When YBiO₄ [C2/c] is calculated with r²SCAN, the computed band gap is 1.2 eV.
When the Nbᵢ defect in AgNb₃O₈ [Ibam] is calculated with HSE (remark: further charges may be stable), the (+5/+4) level relative to the valence band maximum is 2.15 eV, the (+5/+4) level's depth below the conduction band minimum is 0.89 eV, the (+4/+3) level relative to the valence band maximum is 2.46 eV, the (+4/+3) level's depth below the conduction band minimum is 0.58 eV, the (+3/+2) level relative to the valence band maximum is 2.47 eV and the (+3/+2) level's depth below the conduction band minimum is 0.57 eV.
We ran r²SCAN on a statistically disordered mixed crystal of Mo₀.₁₂₅W₀.₈₇₅O₃ [P2₁/c] and found that its alloy mixing energy E_mix is 1.2 meV/atom, its regular-solution coefficient of the mixing energy is 0.046 eV per shared site, its crystal density is 6.84 g/cm3 and its excess volume relative to Vegard's law is -0.1 %.
We ran r2SCAN+rVV10 on Sr₆IrCu [C2/m] and found that its ΔE_f is -0.1 eV/atom.
We ran r2SCAN with HSE06 band edges on the Sc_Ti defect in rutile TiO₂ (growth conditions giving the lowest defect formation energy) (remark: further charges may be stable) and found that its formation energy (E_F = E_g/2) is 0.40 eV.
When S vacancy in Ag2ZnSiS4 [Pc] (site 2a at 0.82 0.34 0.72) is calculated with r2SCAN with HSE06 band edges (remark: further charges may be stable), the (+2/0) level relative to the valence band maximum is 0.91 eV and the (+2/0) level's depth below the conduction band minimum is 2.04 eV.
We ran r2SCAN with HSE06 band edges on Mg on Al's site in SrAl2O4 [P21] (site 2a at 0.29 0.66 0.81, in the growth that favours it most) and found that its energy of formation for net charge +1 with the electron chemical potential at the VBM is 2.81 eV, its energy of formation for net charge 0 with the electron chemical potential at the VBM is 2.48 eV and its energy of formation for net charge -1 with the electron chemical potential at the VBM is 3.87 eV.
We ran r2SCAN with HSE06 band edges on the C_O defect in BaSb₂O₆ [P-31m] (remark: further charges may be stable) and found that its full width at half maximum of the emission band at 300 K for hole capture at charge 0 is 0.63 eV.
When Y6RuO12 [R-3] is calculated with r²SCAN, the computed band gap is 0.1 eV.
When SbTeSe₄ [P2/m] is calculated with r2SCAN+rVV10, the energy of exfoliation is 21.2 meV/Å^2, the energy per atom required to isolate a layer from the bulk is 92 meV/atom, the monolayer DOS at E_F is 0.49 per eV per atom, the work function of the layer is 5.39 eV and the layer thickness between outermost atomic planes is 3.35 Å.
When S_O–Ge_Si in alpha-quartz SiO₂ is calculated with HSE (remark: the host may rearrange around Ge_Si–S_O(-2); shallow levels aren't counted), the lowest stable charge state q_min is -2 e.
We ran r2SCAN with HSE06 band edges on the La_Sr defect in paracelsian-type SrGa₂Si₂O₈ (growth conditions giving the lowest defect formation energy) (remark: further charges may be stable) and found that its formation energy (E_F = E_g/2) is -0.65 eV.
We ran r2SCAN with HSE06 band edges on vanadium at the Zn position in Zn₂SeS [P-4m2] and found that its (+1/0) level relative to the valence band maximum is 1.55 eV and its (+1/0) level's depth below the conduction band minimum is 1.21 eV.
We ran r²SCAN on Sn5O2(PO4)2 [P-1] and found that its ΔE_f is -1.9 eV/atom.
We ran r2SCAN with HSE06 band edges on the F_O defect in wolframite-type MgMoO₄ (4g site at (0.28, 0.39, 0.06)) (remark: further charges may be stable) and found that its unpaired electron number in the q = +1 state is 0.00 and its unpaired electron number in the q = 0 state is 1.
We ran r2SCAN with HSE06 band edges on the Si_Ti defect in titanite (CaTiSiO₅) [C2/c] and found that its 0–0 transition energy for electron capture starting from charge state +1 is 3.26 eV, its relaxation energy for electron capture in charge state +1 is 1.48 eV, its average phonon energy for electron capture in charge state +1 is 69 meV, its lower-bound estimate of the Huang–Rhys parameter S for electron trapping in charge state +1 is 21.3, its classical electron capture barrier ΔE_b (initial charge +1) is 0.54 eV and its emission peak energy for radiative electron capture in charge state +1 is 1.78 eV.